Computed values

amorphous Al2O3 bearing 7.2 OH groups per square nanometer, surface Al atom (bonded to 5 O, and to O of the adsorbate; 1.9 Å below the adsorbate-free surface's top heavy atom) beside intact adsorbed tBuOH, adsorption density 0.90 nm⁻² / PBEsol ΔSCF on r2SCAN+rVV10 geometries (remark: one small patch, and a learned potential made the glass; the surface is metastable, as it has a lower form) / Al 2p3/2 core-level shift with respect to the substrate line: 0.75 eV